## tetragonal BaFe4Sn2 (#140)
PBE results
E_f: 0.0 eV per atom

## Pb2CGe (P3m1)
rev-vdW-DF2 results
E_f: 0.7 eV per atom

## tetragonal CaMgTi2P4 (#123)
MACE-MPA-0 (machine-learned potential) results
E_f: -0.7 eV per atom

## rhombohedral CaHfH6 (#166)
AM05 results
remark: doubtful: it includes the strain energy of another functional's geometry
E_f: -0.4 eV per atom

## hexagonal GeHfO4 (#186)
PBEsol results
E_f: -2.4 eV per atom

## NaLiSb2F12 (R-3m)
PBE results
remark: doubtful: it includes the strain energy of another functional's geometry
E_f: -2.5 eV per atom

## tetragonal La2Sc2GeSi (#107)
PBEsol results
E_f: -0.7 eV per atom

## tetragonal CsKAgInCl6 (#131)
WC results
remark: doubtful: it includes the strain energy of another functional's geometry
E_f: -1.4 eV per atom

## orthorhombic MnCoF4 (#35)
PBE results
E_f: -2.1 eV per atom

## monoclinic Ti4AlSiC2 (#6)
r2SCAN results
remark: doubtful: it includes the strain energy of another functional's geometry
E_f: -0.7 eV per atom

## orthorhombic TaNb7P8 (#42)
PBE results
remark: doubtful: it includes the strain energy of another functional's geometry
E_f: -1.0 eV per atom

## tetragonal PbSn4Te5 (#139)
PET-OMAD-S (machine-learned potential) results
E_f: -0.3 eV per atom

## trigonal Sc2GaN3 (#164)
PBEsol results
E_f: -1.4 eV per atom

## hexagonal WTiSi2 (#187)
MACE-MPA-0 (machine-learned potential) results
E_f: -0.2 eV per atom

## orthorhombic FePtNi (#44)
PBE+rVV10L results
remark: doubtful: it includes the strain energy of another functional's geometry
E_f: -0.2 eV per atom

## triclinic NaCrAsO4 (#2)
PBE+U results
E_f: -1.9 eV per atom

## monoclinic Ta2Nb5C7 (#12), C2/m-type order, 38% pairs of dissimilar atoms
PBEsol results
E_f: -0.7 eV per atom

## Hf2TiCN2 (P-3m1)
PBE results
E_f: -1.5 eV per atom

## monoclinic InGa2AlAs4 (#8)
SevenNet-0 (machine-learned potential) results
E_f: -0.3 eV per atom

## rhombohedral InAl7P8 (#160)
PBE results
remark: doubtful: it includes the strain energy of another functional's geometry
E_f: -0.6 eV per atom

## monoclinic SbOBr3 (#12)
r2SCAN results
remark: doubtful: it includes the strain energy of another functional's geometry
E_f: -0.8 eV per atom

## trigonal Cu2GaAlO4 (#164)
MACE-MPA-0 (machine-learned potential) results
E_f: -1.8 eV per atom

## TaSiCSn (Pmm2)
rev-vdW-DF2 results
remark: doubtful: it includes the strain energy of another functional's geometry
E_f: 0.6 eV per atom

## trigonal MgCd5Se3Te3 (#156)
PET-OMAD-S (machine-learned potential) results
E_f: -0.5 eV per atom